Hf2FeIn (P4/mmm), (110) surface, 4.3 Å film | r2SCAN meta-GGA | average DOS within approximately ±0.2 eV of the Fermi level: 0.903 states/eV per atom
Nb4PdPt5 (Cmmm) | DFT (PBEsol) | cell volume per atom: 15.6 Å3/atom
trigonal TaWC (No. 164), neutral vacancy on the Ta sublattice (site 1 of 2), 48-atom cell | r2SCAN meta-GGA | average nearest-neighbor outward relaxation at the defect site: -0.024 angstrom | maximum change in position of a host atom: 0.079 angstrom
rhombohedral Cs$_2$K$_2$ZnSb$_2$ (No. 166) | DFT (PBEsol) | unit-cell parameter a: 6.247 angstrom | lattice parameter c: 28.38 angstrom | density: 3.391 g/cc | average nearest-neighbor distance: 3.132 angstrom | average Sb nearest-neighbor distance: 2.479 angstrom